r²SCAN predicts that trigonal uranium beryllium carbide (UBe14C8) (No. 164) has a TD-DFT reflectivity R at λ = 58.4 nm of 36.2 %, a TD-DFT reflectivity R at λ = 30.4 nm of 1.39 %, an inverse absorption coefficient α⁻¹ at 58.4 nm from time-dependent density functional theory of 8.9 nm and an inverse absorption coefficient α⁻¹ at 30.4 nm from time-dependent density functional theory of 31.5 nm.